DFT results

- α-Al2O3 [R-3c], C-for-Al substitution (C_Al), total spin moment of 0 μB in the -1 charge state and 1 μB in the -2 charge state, with a metastable structure in the -1 charge state: DD-r²SCAN (remark: it has rearranged away from the named sites; one charge is never the lowest (negative U); one vibration describes it poorly; other motions may carry the capture; such barriers missed their lab check, and real ones can be far lower) Marcus capture barrier (electron capture at charge -1) 0.08 eV
- cubic Y2O3, Si-for-Y substitution (Si_Y), at the Y site with 6 O neighbors (average distance 2.28 Å), spin moment 1 μB in the +2 charge state and 0 μB in the +1 charge state: HSE (remark: the carrier changes its orbital on the way; the host also self-traps holes; such barriers missed their lab check, and real ones can be far lower) Marcus capture barrier (hole capture at charge +1) 0.05 eV
- zinc blende BN, B self-interstitial (B_i), total spin moment of 0 μB in the +1 charge state and 1 μB in the 0 charge state, with a metastable structure in the 0 charge state: HSE (remark: other motions may carry the capture; such barriers missed their lab check, and real ones can be far lower) Marcus capture barrier (electron capture at charge +1) 0.18 eV
- HfZrO4 [Pc], Y on Zr's site next to a vacancy of O, on the O site with 1 Hf + 2 Zr neighbours at a mean 2.11 Å, net spin 1 μB at charge +2 and 0 μB at charge +1: HSE (remark: the host also self-traps holes; from an extrapolated curve; such barriers missed their lab check, and real ones can be far lower) Marcus capture barrier (hole capture at charge +1) 0.13 eV
- alpha-quartz SiO2 [P3221], vacancy–C complex (V_O–C_Si), total spin moment of 1 μB in the +1 charge state and 0 μB in the 0 charge state, with a metastable structure in the 0 charge state: DD-r²SCAN (remark: one charge is never the lowest (negative U); other motions may carry the capture; one vibration describes it poorly; such barriers missed their lab check, and real ones can be far lower) Marcus capture barrier (electron capture at charge +1) 0.24 eV